DFT results

Q: What does LAK on r2SCAN geometries give for a Ga atom (bonded to 4 O at 1.82 to 1.88 Å) in In-Ga-Zn oxide (amorphous, 3:1:2 metal atomic ratio) (defect-free, quenched sample 4) (remark: such values missed their lab check; a learned potential made the glass)?
A: The C_Q (e²qQ/h) of ⁷¹Ga is -13.4 MHz.

Task: estimate the HSE06 on r2SCAN geometries result for a Ga atom (neighbours O at 1.83, 1.84 and 1.86 Å; H at 1.60 Å; nearest metal Zn at 2.87 Å; 1.6 Å from the defect) at an O vacancy holding one H (charge +1; as H on metal; the missing O was bonded to 1 In, 1 Ga and 1 Zn; nearest metals Ga at 1.7 Å, Zn at 2.1 Å, In at 2.3 Å, Zn at 2.8 Å and Zn at 3.0 Å) in am-InGaZnO4 (remark: such values missed their lab check; a learned potential made the glass).
Answer: C_Q (e²qQ/h) of ⁷¹Ga -10.8 MHz and quadrupolar asymmetry parameter η_Q 0.80

Q: What does DFT-r2SCAN give for a Ga atom (bonded to 4 O; 2.73 Å from the defect) at an O vacancy (charge +2; the missing O was bonded to 2 Ga and 1 Zn; nearest metals Ga at 1.8 Å, Zn at 2.0 Å, Ga at 2.7 Å, Zn at 3.0 Å and Zn at 3.5 Å) in amorphous In-Ga-Zn oxide (In:Ga:Zn = 1:3:6) (remark: such values missed their lab check; a learned potential made the glass; includes a lasting rearrangement of the glass)?
A: The C_Q (e²qQ/h) of ⁷¹Ga is 21.4 MHz and the quadrupolar asymmetry parameter η_Q is 0.31.

Q: What does LAK on r2SCAN geometries give for a Ga atom (bonded to 5 O; to 4 O without the defect; 2.53 Å from the defect) at interstitial H (charge -1; as a hydroxyl; nearest metals Ga at 2.4 Å, Ga at 2.5 Å, Ga at 2.5 Å, Ga at 2.6 Å and Ga at 2.7 Å) in am-Ga2O3 (remark: such values missed their lab check; a learned potential made the glass; metals trap two of the electrons, and in HSE06 such forms are almost never as stable as charge +1; includes a lasting rearrangement of the glass)?
A: The C_Q (e²qQ/h) of ⁷¹Ga is 13.1 MHz.